r2SCAN with independent particles and HSE06's gap, where absorption reaches 1 per μm gives BIBO (BiBO) (remark: by direct transitions alone, 0.38 eV above the indirect gap) an optical absorption edge taken at α = 1 μm⁻¹ of 5.81 eV.
r²SCAN predicts that orthorhombic LiCaBi intermetallic in Pnma has a r2SCAN electronic dielectric constant of 10.51.
r²SCAN gives the (110) face of triclinic Mn$_4$Al$_{11}$ intermetallic in P$\bar{1}$ a γ$_{surf}$ of 1.5 J/m^2.
r²SCAN gives tetragonal PrZn$_2$Ge$_2$ (praseodymium zinc germanide) in I4/mmm a volume per atom of 19 A^3/atom.